compound	space group	system	theory	remark	substitution energy [eV]
Ba<sub>5</sub>Nb<sub>4</sub>O<sub>15</sub>	P-3m1	Ca<sub>Nb</sub> defect (3-fold site), 1 in every 4 substituted	rMS-RPBEl	doubtful: it includes the strain energy of another functional's geometry	6.63
La<sub>2</sub>AgBi	P4/mmm	Cd<sub>Ag</sub> defect, 1 in every 8 substituted	OFR2	doubtful: it includes the strain energy of another functional's geometry	-0.21
BaLa2ZnO5	I4/mcm	Sr substituting for Ba, 1 in 4	PBEsol+D3	doubtful: it includes the strain energy of another functional's geometry	0.27
ZrNi<sub>2</sub>Ge<sub>3</sub>	I4/mmm	Si<sub>Ge</sub> defect (7-fold site), 1 in every 12 substituted	HSE06	-	-0.30
purple plague (AuAl<sub>2</sub>)	-	Li<sub>Al</sub> defect, 1 in every 32 substituted	PBEsol	doubtful	0.21
Ti<sub>5</sub>W<sub>3</sub>C<sub>4</sub>	R3m	vanadium replacing W (site 3 of 3), 1 in every 12 substituted	SevenNet-l3i5 (machine-learned potential)	-	-0.56
Ba3SrPt2O9	P-3m1	Ca substituting for Ba (9-fold site), 1 in 6	PBEsol	-	0.90
La<sub>7</sub>Rh<sub>3</sub>	P6<sub>3</sub>mc	Co<sub>Rh</sub> defect, 1 in every 12 substituted	PET-OMat-S (machine-learned potential)	-	1.44